Calculated properties

## intermetallic Ag2Cu3NiSn2 in Pm, #6, biaxial ε∥ = +3%, (100) plane
DFT (PBE) results
maximum distance from Sn to its first-shell neighbors: 3.270 Å
out-of-plane strain ε⊥ for the (100) orientation: -4.137 %

## SnF2Br2 in Cmmm, +2.4% biaxial strain in the (010) plane
r²SCAN+D3(BJ) results
maximum distance from Sn to its first-shell neighbors: 2.139 Å
out-of-plane strain ε⊥ for the (010) orientation: -0.641 %

## SnGe2STe2 in Cm, +2% uniaxial strain along [010]
DFT (PBE) results
maximum distance from Sn to its first-shell neighbors: 3.361 Å
mean lateral strain ε_lat: -0.619 %

## Sn3SiO8 in C2/m, -0.5% biaxial strain in the (001) plane
r2SCAN meta-GGA results
maximum distance from Sn to its first-shell neighbors: 2.094 Å
out-of-plane strain ε⊥ for the (001) orientation: 0.572 %

## SnPb2SiGe4 in Amm2, -1.5% biaxial strain in the (010) plane
r2SCAN meta-GGA results
maximum distance from Sn to its first-shell neighbors: 2.657 Å
out-of-plane strain ε⊥ for the (010) orientation: 0.935 %

## AgCu5Sn2 in Pm, +3% biaxial strain in the (100) plane
DFT (PBEsol) results
maximum distance from Sn to its first-shell neighbors: 3.105 Å
out-of-plane strain ε⊥ for the (100) orientation: -3.413 %

## Sn2PI in Pmc21, #26, biaxial ε∥ = -2.25%, (100) plane
rev-vdW-DF2 results
maximum distance from Sn to its first-shell neighbors: 2.692 Å
out-of-plane strain ε⊥ for the (100) orientation: 1.850 %

## Ba3Ti2SnO9 (barium titanium tin oxide) in Pmm2, #25, +4.5% [010] uniaxial strain
DFT (PBEsol) results
maximum distance from Sn to its first-shell neighbors: 2.203 Å
mean lateral strain ε_lat: -1.212 %

## SnSi3O8 in C2/m, -3% biaxial strain in the (010) plane
r2SCAN meta-GGA results
maximum distance from Sn to its first-shell neighbors: 2.006 Å
out-of-plane strain ε⊥ for the (010) orientation: 1.905 %

## Sn2SSe in Pmn21, +2% biaxial strain in the (010) plane
rev-vdW-DF2 results
maximum distance from Sn to its first-shell neighbors: 2.814 Å
out-of-plane strain ε⊥ for the (010) orientation: -1.078 %

## Hf3SnO8 (hafnium tin oxide) in Amm2, #38, -1.5% [001] uniaxial strain
DFT (PBE) results
maximum distance from Sn to its first-shell neighbors: 2.084 Å
mean lateral strain ε_lat: 0.168 %

## SnSi2Ge3 in Imm2, #44, -2% [010] uniaxial strain
DFT (PBEsol) results
maximum distance from Sn to its first-shell neighbors: 2.624 Å
mean lateral strain ε_lat: 0.421 %

## intermetallic In6Sn in C2/m, #12, biaxial ε∥ = -1.5%, (001) plane
DFT (PBEsol) results
maximum distance from Sn to its first-shell neighbors: 3.420 Å
out-of-plane strain ε⊥ for the (001) orientation: 1.048 %

## SnSiO4 in C2/m, #12, biaxial ε∥ = -2%, (100) plane
DFT (PBEsol) results
maximum distance from Sn to its first-shell neighbors: 1.937 Å
out-of-plane strain ε⊥ for the (100) orientation: 1.316 %

## Pb2ZrSnO6 (lead zirconium tin oxide) in Amm2, #38, biaxial ε∥ = +2%, (001) plane
DFT (PBEsol) results
maximum distance from Sn to its first-shell neighbors: 2.119 Å
out-of-plane strain ε⊥ for the (001) orientation: -1.457 %

## Sn2GeC in I212121, #24, biaxial ε∥ = +2.4%, (001) plane
DFT (PBEsol) results
maximum distance from Sn to its first-shell neighbors: 2.787 Å
out-of-plane strain ε⊥ for the (001) orientation: -3.137 %

## Si2GeSn in Pmm2, #25, +3% [001] uniaxial strain
DFT (PBEsol) results
maximum distance from Sn to its first-shell neighbors: 2.612 Å
mean lateral strain ε_lat: -0.874 %

## Sn5Ge3 (tin germanide) in Cm, #8, +3% [010] uniaxial strain
r2SCAN meta-GGA results
maximum distance from Sn to its first-shell neighbors: 2.842 Å
mean lateral strain ε_lat: -0.677 %

## Sn5S2Se2Te in Imm2, #44, biaxial ε∥ = +1.5%, (010) plane
DFT (PBEsol) results
maximum distance from Sn to its first-shell neighbors: 3.227 Å
out-of-plane strain ε⊥ for the (010) orientation: -0.191 %

## Sn9Si7 (tin silicide) in Cmm2, #35, biaxial ε∥ = +1.6%, (001) plane
DFT (PBEsol) results
maximum distance from Sn to its first-shell neighbors: 2.787 Å
out-of-plane strain ε⊥ for the (001) orientation: -1.518 %

## BaSnZr2O6 in Pmm2, -2.4% biaxial strain in the (010) plane
DFT (PBE) results
maximum distance from Sn to its first-shell neighbors: 2.383 Å
out-of-plane strain ε⊥ for the (010) orientation: 1.810 %

## Pb3SnTi2O9 (lead tin titanium oxide) in Cmmm, #65, under 1.5 GPa pressure
r2SCAN meta-GGA results
maximum distance from Sn to its first-shell neighbors: 2.052 Å
volume change: -0.826 %

## SnO (tin monoxide) in Cmc21, #36, under 0.5 GPa pressure
PBE+D3(BJ) results
maximum distance from Sn to its first-shell neighbors: 2.420 Å
volume change: -1.781 %

## intermetallic CuSn4 in Ccce, #68
DFT (PBEsol) results
maximum distance from Sn to its first-shell neighbors: 3.284 Å